| Crystal | Case | Theory | Remark | Result |
|---|---|---|---|---|
| gas-phase reaction BiH2(hmds) → BiH + SiMe3(NHSiMe3) | hmds: bis(trimethylsilyl)amido | ωB97M(2)//PBE0-D3(BJ) | not checked against measurements; spin-orbit coupling is treated only roughly | reaction enthalpy at 298 K -8.3 kJ/mol |
| gas-phase reaction RuCpEt(CO)2 + H2O → RuEt(OH)(CO)2 + CpH | - | CCSD(T)//PBE0-D3(BJ) | not checked against measurements | reaction enthalpy at 298 K 194.9 kJ/mol |
| gas-phase reaction Ta(NEt2)5 → TaH(NEt2)4 + EtN=CHMe | - | ωB97M-V//PBE0-D3(BJ) | not checked against measurements | reaction enthalpy at 298 K 119.3 kJ/mol; G(products) − G(reactants) at 298 K and 1 bar 52 kJ/mol; G(products) − G(reactants) at 500 K and 1 bar 6 kJ/mol; G(products) − G(reactants) at 700 K and 1 bar -39 kJ/mol |
| gas-phase reaction SiH2F2 → SiHF2 + H | - | PBE0-D3(BJ) | not checked against measurements | reaction enthalpy at 298 K 380.8 kJ/mol; entropy of reaction at 298 K and 1 bar 124 J/(mol K) |
| the gas-phase reaction Al(N(CH3)2)2(EtCp) → Al(N(CH3)2)(EtCp) + N(CH3)2 | - | rev-vdW-DF2//PBE0-D3(BJ) | not checked against measurements | reaction enthalpy at 298 K 329.2 kJ/mol |
| gas-phase reaction Pt(MeCp)(CH3)3 → Pt(MeCp)(CH3)2 + CH3 | - | rev-vdW-DF2//PBE0-D3(BJ) | not checked against measurements | reaction enthalpy at 298 K 218.2 kJ/mol |
| gas-phase reaction Sc(N(CH3)2)3 → ScH(N(CH3)2)2 + CH3NCH2 | - | ωB97M-V//PBE0-D3(BJ) | not checked against measurements | reaction enthalpy at 298 K 188.6 kJ/mol |
| the gas-phase reaction Zr(OEt)4 → ZrH(OEt)3 + MeCHO | - | CCSD(T)//PBE0-D3(BJ) | not checked against measurements | reaction enthalpy at 298 K 230.8 kJ/mol |
| the gas-phase reaction Al(iPr-amd)Cl2 → AlHCl2 + CH3CH(CH3)NC(CH3)NC(CH3)CH3 | iPr-amd: N,N'-diisopropylacetamidinate | CCSD(T)//PBE0-D3(BJ) | not checked against measurements | reaction enthalpy at 298 K 309.0 kJ/mol |
| the gas-phase reaction AlH2(Me-amd) → AlH2 + Me-amd | Me-amd: N,N'-dimethylacetamidinate | rev-vdW-DF2//PBE0-D3(BJ) | not checked against measurements | reaction enthalpy at 298 K 471.9 kJ/mol |
| the gas-phase reaction RhH(PF3)4 → RhH(PF3)3 + PF3 | - | r2SCAN+rVV10//PBE0-D3(BJ) | not checked against measurements | reaction enthalpy at 298 K 145.1 kJ/mol |
| the gas-phase reaction Hf(CH3O)(MeCp)2(CH3) + SiH(NH2)3 → HfH(CH3O)(MeCp)2 + Si(CH3)(NH2)3 | second reactant: a molecular model of a hydride on nitride; surface modeled: silicon nitride | PW6B95-D3(BJ)//ωB97X-D3(BJ) | not checked against measurements | enthalpy of reaction at 298 K -22.8 kJ/mol |
| gas-phase reaction GeH4 + NH3 → GeH3(NH2) + H2 | - | CCSD(T)//PBE0-D3(BJ) | not checked against measurements | reaction enthalpy at 298 K 17.4 kJ/mol |
| gas-phase reaction SiH3(NEt2) → SiH3(NHEt) + C2H4 | - | CCSD(T)//PBE0-D3(BJ) | not checked against measurements | reaction enthalpy at 298 K 69.0 kJ/mol |
| gas-phase reaction RuO4 + SiH3NHSiH3 → RuO3(N(SiH3)2)(OH) | second reactant: a molecular model of an imide bridge; surface modeled: silicon nitride | PW6B95-D3(BJ)//ωB97X-D3(BJ) (ωB97X-V for some structures) | not checked against measurements; a species has a lower, rearranged form | enthalpy of reaction at 298 K 97.5 kJ/mol |
| gas-phase reaction Al(N(CH3)2)2(iPr-amd) → Al(N(CH3)2)2 + iPr-amd | iPr-amd: N,N'-diisopropylacetamidinate | rev-vdW-DF2//PBE0-D3(BJ) | not checked against measurements | reaction enthalpy at 298 K 463.6 kJ/mol |